Computed values

bare Mo(110) versus amorphous SiO2 with 4.1 OH per nm², initial uptake of tricarbonyl(trimethylenemethane)ruthenium after the inhibitor 3-hexyne (100 Pa; a layer with a one-molecule gap in each cell wherever it stays), precursor at 10 Pa
functional: transition-state theory on optB88-vdW//r²SCAN+rVV10 (no better than guessing on published processes)
remark: r2SCAN+rVV10 missed its lab check on sticking probabilities; first steps on ideal surfaces, not a film's selectivity; one patch of a glass that a learned potential made; the limits are for a further step that takes 1 s or no time; the reference surface relaxed to a lower form; the slab has a lower form; this approach missed its lab check on selectivity; uptake on Mo(110) is rough
lower estimate of log10 of the relative uptake rate, Mo(110) vs. SiO₂, at T = 150 °C: 1.7
lower estimate of log10 of the relative uptake rate, Mo(110) vs. SiO₂, at T = 250 °C: 0.9
lower estimate of log10 of the relative uptake rate, Mo(110) vs. SiO₂, at T = 350 °C: 0.6
log10(uptake rate on Mo(110) / uptake rate on SiO₂) at 150 °C, upper limit: 4.6
log10(uptake rate on Mo(110) / uptake rate on SiO₂) at 250 °C, upper limit: 3.2
log10(uptake rate on Mo(110) / uptake rate on SiO₂) at 350 °C, upper limit: 4.5